Calculated properties

Q: What does r²SCAN ΔSCF on HSE06 geometries give for the mean line of the regular In atoms inside the In0.5Ga0.5As in a stack of pseudomorphic In0.5Al0.5As on In0.5Ga0.5As(001) (remark: one small model of the interface; the alloy is an ordered stand-in)?
A: The In 3d binding energy relative to gas-phase InCl₃ (solid referenced to the In₀.₅Ga₀.₅As valence band maximum, gas to the vacuum level) is -9.28 eV.